DFT results

crystal  case  method  remark  0 K thermochemical limit for the reaction [eV]
process RuO2H2(g) + e⁻ → RuO2H⁺(g, rearranged) + H(g) + 2e⁻  -  PBE0-D3(BJ)//ωB97X-D3(BJ)  not checked against measurements  11.67
gas-phase dissociative electron attachment e⁻ + InMe(OAc) → InMe + OAc⁻  -  r²SCAN-D4//ωB97X-D3(BJ)  not checked against measurements  -0.06
reaction TaCl3(OH)(g) + e⁻ → TaCl3⁻(g) + OH(g)  -  r²SCAN-D4//ωB97X-D3(BJ)  not checked against measurements; a ground state's spin is unsure  3.60
the gas-phase ion-pair formation e⁻ + RhBr(CO) → RhBr⁻ + CO⁺ + e⁻  -  CCSD(T)//ωB97X-D3(BJ)  not checked against measurements; spin-contaminated  14.23
dissociative attachment process e + TaHCl2 → Cl + TaHCl⁻ in the gas phase  -  CCSD(T)//ωB97X-D3(BJ)  not checked against measurements; a ground state's spin is unsure  3.81
gas-phase ion-pair formation e⁻ + SiF3(dmp) → SiF3⁻ + dmp⁺ (rearranged) + e⁻  dmp: 3-dimethylaminopropyl  r²SCAN-D4//ωB97X-D3(BJ)  not checked against measurements  7.04
gas-phase dissociative ionization e⁻ + SiF3(NEtMe) → SiF3⁺ + NEtMe + 2 e⁻  -  ωB97M-V//ωB97X-D3(BJ)  not checked against measurements  13.57
gas-phase ion-pair production with cation rearrangement (e⁻ + SiCl2(NiPr2) → SiCl2⁻ + NiPr2⁺ + e⁻)  -  ωB97M-V//ωB97X-D3(BJ)  not checked against measurements  6.06
gas-phase dissociative electron attachment e⁻ + Te(iPr)Cl → Te(iPr)⁻ + Cl  -  ωB97M-V//ωB97X-D3(BJ)  not checked against measurements  0.95
gas-phase dissociative ionization e⁻ + AsH(tBu) → As(tBu)⁺ (rearranged) + H + 2 e⁻  -  r²SCAN-D4//ωB97X-D3(BJ)  not checked against measurements  10.69
electron-impact dissociative attachment of PbOF2 gas forming PbOF and F⁻  -  r²SCAN-D4//ωB97X-D3(BJ)  not checked against measurements  -0.98
electron-impact dissociative attachment of WO2I gas forming WO2 and I⁻  -  CCSD(T)//ωB97X-D3(BJ)  not checked against measurements; some of this molecule's thresholds have a large triples correction  0.42
gas-phase dissociative electron attachment e⁻ + Ge(allyl)2 → Ge(allyl)⁻ + allyl  -  B2GP-PLYP-D3(BJ)//ωB97X-D3(BJ)  not checked against measurements  1.42
the gas-phase ion-pair formation e⁻ + MoCl2(PMe3) → MoCl2⁻ + PMe3⁺ + e⁻  -  PBE0-D3(BJ)//ωB97X-D3(BJ)  not checked against measurements  7.10
electron-induced loss of a singly charged oxygen cation from gas-phase ReOF4 leaving neutral ReF4 and 2 free electrons  -  ωB97M-V//ωB97X-D3(BJ)  not checked against measurements  19.84
process e⁻ + CH2(SiH3)2 → CH2SiH3 + SiH3⁻ (dissociative attachment, gas phase)  parent molecule: 1,3-disilapropane  r²SCAN-D4//ωB97X-D3(BJ)  not checked against measurements  2.14